DFT results

| Formula | Symmetry | Case | Method | Remark | Result |
|---|---|---|---|---|---|
| Cu3 Hf1 S4 | I-42m, tetragonal | - | PET-MAD-S 1.6 (machine-learned potential) | - | elastic stiffness coefficient c44 22.86 GPa; Poisson's ratio (Voigt–Reuss–Hill average) 0.402; longitudinal sound velocity vl (polycrystalline) 4.402 km/s; vt (polycrystal) 1.783 km/s; Debye temperature ΘD from the average sound velocity 225.4 K |
| Cr1 Na2 Te4 Ti1 | P2/m, monoclinic | - | MACE-MPA-0 (machine-learned potential) | - | atomic volume 27.2 Å^3/atom |
| Cd5 Mg2 S7 | R3m, rhombohedral | - | r²SCAN | - | atomic volume 24.6 Å^3/atom |
| Al4GaN5 | R-3m | - | PET-MAD-S 1.6 (machine-learned potential) | - | elastic stiffness coefficient c44 160.2 GPa; Poisson's ratio (Voigt–Reuss–Hill average) 0.190; longitudinal sound velocity vl (polycrystalline) 10.09 km/s; vt (polycrystal) 6.240 km/s; Debye temperature ΘD from the average sound velocity 1005 K |
| Ca1 Mg1 S2 | R-3m, rhombohedral | - | HSE | - | computed Eg (direct) 4.680 eV |
| trigonal Se | - | +3% (0001) biaxial strain | DFT-LDA | doubtful: it relaxed to a cell whose proportions differ from the given one's by over 8% | E_strained − E_unstrained 3.956 meV atom⁻¹; mean in-plane stress σ∥ (positive = tensile) 1.112 GPa |
| Be3 Se4 Zn1 | P-43m, cubic | - | vdW-DF3-opt1 | - | wavenumber of the lowest-lying optical phonon at the Brillouin zone centre (negative if imaginary) 99.91 cm-1 |
| Au1 F6 K1 | R-3m, rhombohedral | - | DFT-LDA | - | wavenumber of the lowest-lying optical phonon at the Brillouin zone centre (negative if imaginary) -66.92 cm-1 |
| Ag1 Ba1 Cu1 | P-6m2, hexagonal | - | GGA-PBEsol | - | phonon contribution to the basal-plane electrical resistivity at 300 K 13.06 μΩ cm; phonon-limited electrical resistivity ρc at 300 K 20.45 μΩ cm; total EPC strength λ 0.221; electron mean free path (EMFP) at 300 K 14.57 nm |
| Mo1 Nb1 W4 | C2/m, monoclinic | -1.5% [010] uniaxial strain | HSE | - | atomic volume 15.9 Å^3/atom |
| Fe2 I6 Sn1 | C2/m, monoclinic | - | r2SCAN+rVV10 | - | highest spin moment of any atom 3.567 Bohr magnetons |
| CaAl2B2O7 | R32 | at 8 GPa | DFT-LDA | - | ε∞ (isotropic average) 2.558; mean long-wavelength refractive index 1.599; birefringence Δn (ne − no) -0.078 |
| Al2 In3 Sb1 Se6 | C2/m, monoclinic | - | PET-MAD-S 1.6 (machine-learned potential) | - | E_f -0.57 eV/atom |
| Al4NP2As | Cm | on the lattice of Ga4NP2As | GGA-PBEsol | without LO-TO splitting | maximum zone-center phonon frequency (no LO-TO splitting) 621 cm-1 |
| Rb5K3S4 | Pm | - | GGA-PBEsol | - | E_f -1.04 eV/atom |
| Ba2Zn2Al | Immm | - | r²SCAN | without LO-TO splitting | maximum zone-center phonon frequency (no LO-TO splitting) 303 cm-1 |